Crystal & System & Functional & Remark & Transition level above valence band of amorphous InGaZnO4 (+2/0) [eV] \\
\hline
an O vacancy with 2 N in place of 2 O beside it near the interface of amorphous SiO2 on amorphous InGaZnO4 & 1.3 Å into the amorphous InGaZnO4 from interface 1 & HISS & one site in one model; includes a wider rearrangement of the stack; an unsure charge correction; the same calculation in HSE06 missed its lab check & 2.47 \\